DFT results

Zr3AlN [Cmcm], -1.5% uniaxial strain along [001] by DFT-r2SCAN -> calculated energy gap 0.00 eV
Pb₂CdBeSe₄ [P3m1] by DFT-r2SCAN -> m_e* 0.76 mₑ
Cu4Sn [R-3m] by DFT-HSE06 -> mean atomic volume 15.2 Å^3/atom
SnSb₂Te₄ [R-3m], -1.5% strain applied along the [1-100] axis by evGW0@r2SCAN -> calculated energy gap 0.40 eV